First-principles data

crystal	system	functional	remark	⁷¹Ga quadrupole coupling constant (C_Q) [MHz]	asymmetry parameter η of the electric field gradient tensor
amorphous InGaZnO4 of low density (5.24 g/cm³)	Ga atom (bonded to 4 O; 3.03 Å from the defect) at interstitial H (charge +1; as a hydroxyl; nearest metals In at 2.6 Å, In at 2.7 Å, Ga at 3.0 Å, Ga at 3.1 Å and Zn at 3.1 Å)	r2SCAN meta-GGA	such values missed their lab check; a learned potential made the glass	-15.5	0.63